{"compound": "Nb3Ru", "space_group": "P4/mmm", "method": "HSE06", "density of states within about 0.2 eV of the Fermi level [states/eV per atom]": 0.405, "mean Fermi velocity [10⁵ m/s]": 6.368}
{"compound": "AgInSSe", "space_group": "Cc", "method": "PBEsol", "volume [Å³ per atom]": 25.5}
{"compound": "Be2Sn2PAs3", "space_group": "C2", "method": "HSE06", "mean distance from Sn to its 4 nearest neighbours [Å]": 2.586}
{"compound": "TiNi5", "space_group": "Cmmm", "method": "SevenNet-l3i5 (machine-learned potential)", "lowest optical phonon at the zone centre (negative if imaginary) [cm⁻¹]": 157.2}
{"compound": "MgZn5S4Se2", "space_group": "P3m1", "system": "-2% biaxial strain parallel to (0001)", "method": "r2SCAN", "volume [Å³ per atom]": 20.5}
{"compound": "La2Zn2Al4SiGe", "space_group": "Amm2", "method": "HSE06", "density of states within about 0.4 eV of the Fermi level [states/eV per atom]": 0.393, "highest zone-centre vibration of the computed cell [cm⁻¹]": 326.6}
{"compound": "Mg2CdZnSe4", "space_group": "R3m", "method": "HSE06", "calculated smallest direct gap [eV]": 1.404}
{"compound": "HfZrGe2O8", "space_group": "I-4m2", "system": "(100) biaxial strain, ε∥ = +1.6%, ε⊥ = 0", "method": "HSE06", "calculated smallest direct gap [eV]": 6.009}
{"compound": "Ag4Sc", "space_group": "I4/m", "method": "r2SCAN", "phonon-limited resistivity at 300 K [μΩ cm]": 9.8}
{"compound": "Mn2C", "space_group": "I4/mcm", "method": "PET-OMat-S (machine-learned potential)", "formation energy [eV per atom]": 0.06}
{"compound": "Hf2GaO", "space_group": "P6_3/mmc", "method": "HSE06", "calculated band gap [eV]": 0.00}
{"compound": "SnCdSeTe", "space_group": "P4mm", "method": "SevenNet-l3i5 (machine-learned potential)", "formation energy [eV per atom]": -0.37}